Hg4SeTe2S (Aem2, No. 39) by Stillinger-Weber (force field) → shear modulus (Hill average) 17.06 GPa, Young's modulus (Hill average) 45.92 GPa, highest zone-centre vibration of the computed cell 328.4 cm⁻¹, energy relative to the Pm order with 46% unlike pairs -0.913 meV/atom